Computed values

GaAl2P2Sb (Cm) by HSE12s+SOC -> theoretical energy band gap 1.40 eV
(11-20) TlCrVI6 surface (P312), 14.2-Å-thick slab by HSE -> theoretical energy band gap 1.10 eV